1. Ba2Ag4InSn3 (P-4m2): DFT-PBEsol elastic constant C33 86.69 GPa, elastic constant C44 12.11 GPa, Poisson's ratio (Hill average) 0.362, longitudinal speed of sound in a polycrystal 3.269 km/s, transverse speed of sound in a polycrystal 1.522 km/s, elastic Debye temperature 172.8 K
2. La3Se4 (R-3m, rhombohedral): rVV10 elastic constant C33 41.45 GPa, elastic constant C44 7.10 GPa, Poisson's ratio (Hill average) 0.337
3. AlBGa3Sb5 (R3m, rhombohedral): DFT-r2SCAN elastic constant C33 131.2 GPa, elastic constant C44 33.56 GPa, Poisson's ratio (Hill average) 0.242, Vickers hardness (empirical estimate) 5.534 GPa, longitudinal speed of sound in a polycrystal 4.510 km/s, transverse speed of sound in a polycrystal 2.631 km/s
4. AgNiSr2 (P63/mmc, hexagonal), constrained to the Sr2NiCu lattice: DFT-PBEsol elastic constant C33 44.53 GPa, elastic constant C44 5.05 GPa, Poisson's ratio (Hill average) 0.389, longitudinal speed of sound in a polycrystal 3.277 km/s, transverse speed of sound in a polycrystal 1.397 km/s, elastic Debye temperature 153.3 K
5. N5Sr2Zr2 (P4/mmm, tetragonal): DFT-PBEsol elastic constant C33 152.3 GPa, elastic constant C44 48.94 GPa, Poisson's ratio (Hill average) 0.350, longitudinal speed of sound in a polycrystal 5.862 km/s, transverse speed of sound in a polycrystal 2.813 km/s, elastic Debye temperature 373.4 K
6. AlSCl (R3m): r2SCAN+D3(BJ) elastic constant C33 31.42 GPa, elastic constant C44 6.63 GPa, Poisson's ratio (Hill average) 0.260
7. La2Ru3CoAl4 (P-4m2): DFT-PBEsol elastic constant C33 158.6 GPa, elastic constant C44 9.33 GPa, Poisson's ratio (Hill average) 0.394, longitudinal speed of sound in a polycrystal 4.565 km/s, transverse speed of sound in a polycrystal 1.906 km/s, elastic Debye temperature 243.7 K
8. Ba2Mo2NO5 (P4/mmm, tetragonal): DFT-PBEsol elastic constant C33 368.5 GPa, elastic constant C44 104.4 GPa, Poisson's ratio (Hill average) 0.259, longitudinal speed of sound in a polycrystal 6.955 km/s, transverse speed of sound in a polycrystal 3.964 km/s, elastic Debye temperature 559.4 K
9. CInTiV (P63mc, hexagonal): DFT-r2SCAN elastic constant C33 265.4 GPa, elastic constant C44 102.0 GPa, Poisson's ratio (Hill average) 0.220, longitudinal speed of sound in a polycrystal 6.310 km/s, transverse speed of sound in a polycrystal 3.779 km/s, elastic Debye temperature 515.1 K
10. zirconium(IV) selenide (R-3m, rhombohedral): r2SCAN+D3(BJ) elastic constant C33 34.69 GPa, elastic constant C44 3.95 GPa, Poisson's ratio (Hill average) 0.282
11. Ge4LiTiZr4 (P4/m, tetragonal): DFT-PBEsol elastic constant C33 210.1 GPa, elastic constant C44 115.0 GPa, Poisson's ratio (Hill average) 0.219, longitudinal speed of sound in a polycrystal 5.983 km/s, transverse speed of sound in a polycrystal 3.587 km/s, elastic Debye temperature 451.2 K
12. FIrTe (P3m1, trigonal): HSE06+D3 elastic constant C33 33.97 GPa, elastic constant C44 15.83 GPa, Poisson's ratio (Hill average) 0.270
13. Ag4HfSc5 (P4/mmm, tetragonal): DFT-PBEsol elastic constant C33 116.2 GPa, elastic constant C44 52.44 GPa, Poisson's ratio (Hill average) 0.315, longitudinal speed of sound in a polycrystal 4.459 km/s, transverse speed of sound in a polycrystal 2.317 km/s, elastic Debye temperature 284.9 K
14. PSb2Sc4Se (P4/mmm, tetragonal): HISS elastic constant C33 190.9 GPa, elastic constant C44 44.01 GPa, Poisson's ratio (Hill average) 0.230, longitudinal speed of sound in a polycrystal 5.683 km/s, transverse speed of sound in a polycrystal 3.364 km/s, elastic Debye temperature 393.7 K
15. GeMg2Te4 (I-42m, tetragonal): DFT-PBEsol elastic constant C33 24.11 GPa, elastic constant C44 14.22 GPa, Poisson's ratio (Hill average) 0.342, longitudinal speed of sound in a polycrystal 2.726 km/s, transverse speed of sound in a polycrystal 1.336 km/s, elastic Debye temperature 137.9 K
16. Co4CuTi3 (R-3m, rhombohedral): DFT-r2SCAN elastic constant C33 325.7 GPa, elastic constant C44 41.58 GPa, Poisson's ratio (Hill average) 0.394, longitudinal speed of sound in a polycrystal 5.902 km/s, transverse speed of sound in a polycrystal 2.472 km/s, elastic Debye temperature 362.0 K
17. MgHg2ZnTe4 (P-4m2): DFT-HSE06 elastic constant C33 54.33 GPa, elastic constant C44 22.04 GPa, Poisson's ratio (Hill average) 0.324, longitudinal speed of sound in a polycrystal 3.177 km/s, transverse speed of sound in a polycrystal 1.621 km/s, elastic Debye temperature 168.2 K
18. Li2N2Th (P-3m1, trigonal): DFT-HSE06 elastic constant C33 196.5 GPa, elastic constant C44 60.25 GPa, Poisson's ratio (Hill average) 0.268, longitudinal speed of sound in a polycrystal 5.512 km/s, transverse speed of sound in a polycrystal 3.103 km/s, elastic Debye temperature 439.0 K
19. GaNiZr (P63/mmc, hexagonal): DFT-PBEsol elastic constant C33 132.3 GPa, elastic constant C44 66.08 GPa, Poisson's ratio (Hill average) 0.336, longitudinal speed of sound in a polycrystal 5.166 km/s, transverse speed of sound in a polycrystal 2.569 km/s, elastic Debye temperature 344.6 K
20. Ir8Re (I4/mmm, tetragonal): DFT-r2SCAN elastic constant C33 638.8 GPa, elastic constant C44 285.9 GPa, Poisson's ratio (Hill average) 0.236, longitudinal speed of sound in a polycrystal 5.603 km/s, transverse speed of sound in a polycrystal 3.292 km/s, elastic Debye temperature 448.3 K
21. C3Fe6N2 (R-3m, rhombohedral): DFT-r2SCAN (remark: doubtful: a missing or small moment may come from starting with too little spin, or none) elastic constant C33 230.7 GPa, elastic constant C44 93.79 GPa
22. AlCdRh4Sc2 (P4/mmm, tetragonal), constrained to the Sc2Rh4TlAl lattice: DFT-PBEsol elastic constant C33 234.5 GPa, elastic constant C44 82.12 GPa, Poisson's ratio (Hill average) 0.297, longitudinal speed of sound in a polycrystal 5.451 km/s, transverse speed of sound in a polycrystal 2.928 km/s, elastic Debye temperature 390.3 K
23. alpha-ditantalum carbide: DFT-PBEsol elastic constant C33 523.9 GPa, elastic constant C44 138.2 GPa, Poisson's ratio (Hill average) 0.267, longitudinal speed of sound in a polycrystal 5.577 km/s, transverse speed of sound in a polycrystal 3.145 km/s, elastic Debye temperature 436.0 K
24. BaLa4Y4 (I4/mmm, tetragonal): DFT-PBEsol elastic constant C33 48.62 GPa, elastic constant C44 29.13 GPa, Poisson's ratio (Hill average) 0.231, longitudinal speed of sound in a polycrystal 3.146 km/s, transverse speed of sound in a polycrystal 1.860 km/s, elastic Debye temperature 189.2 K